1. Hf2Si2TeS (space group P4mm): DFT (PBEsol) atomic volume 18.6 A^3/atom
2. Zr2Ni3CuGa2 (space group P3m1): SevenNet-0 (machine-learned potential) atomic volume 14.9 A^3/atom
3. 1T-NbS2 (space group P-3m1): GFN1-xTB (tight binding) atomic volume 15.3 A^3/atom
4. MoRh2Ni (space group Amm2): MACE-MPA-0 (machine-learned potential) atomic volume 13.7 A^3/atom
5. KBiTe₂ (space group No. 166): MACE-MPA-0 (machine-learned potential) atomic volume 37.8 A^3/atom
6. FeSeS (space group No. 198): HSE06 hybrid DFT atomic volume 14.7 A^3/atom
7. B₄PAs₂Sb (space group No. 160): r2SCAN+rVV10 atomic volume 14.2 A^3/atom
8. SrCa₂In₄O₉ (space group No. 155): SevenNet-0+D3(BJ) (machine-learned potential) atomic volume 14.3 A^3/atom
9. InGeTe₃ (space group No. 162): r2SCAN+D3(BJ) atomic volume 31.9 A^3/atom
10. Rh4Co (space group R-3m): DFT (PBEsol) atomic volume 13.0 A^3/atom
11. Ti₃InAl₄N₈ (space group No. 156): DFT (PBEsol) atomic volume 11.7 A^3/atom
12. BaInAlTe4 (space group P4/nbm): PET-MAD-S 1.6+D3(BJ) (machine-learned potential) atomic volume 36.9 A^3/atom
13. BaAlSiF (space group No. 129): r2SCAN meta-GGA atomic volume 21.8 A^3/atom
14. TlInAs₂P₄Se₁₂ (space group No. 1): MACE-MPA-0 (machine-learned potential) atomic volume 30.5 A^3/atom
15. Ti₃Al₇ (space group No. 12): DFT (PBEsol) atomic volume 15.5 A^3/atom
16. CaY₃ (space group No. 194): DFT (PBEsol) atomic volume 32.6 A^3/atom